[r2SCAN+rVV10] hydroxylated MgO(111), with 13.1 bridging OH per nm², etch step *Mg + *OH + HF(g) → *Mg-F + H2O(g) (HF turning OH into H2O), 0.91 nm² cell (remark: the saddle may be that of another motion): Mg-F distance at the transition state (a bond that the reaction forms) = 3.22 Å, O-H distance at the transition state (a bond that the reaction forms) = 1.04 Å, fluorine–hydrogen separation in the transition state for the bond that breaks = 1.42 Å, O-Mg distance at the transition state (a bond that the reaction breaks, shortest of 3) = 3.42 Å, O-Mg distance at the transition state (a bond that the reaction breaks, longest of 3) = 3.94 Å